First-principles data

* 4H-silicon carbide, at 12 GPa, starting from the P63mc structure (form 1): HSE06@PBE calculated direct gap E$_{g}$,dir 4.451 eV [expt.: SiC (3C, F-43m) at ambient pressure: smallest direct gap 6.0 eV (298 K)]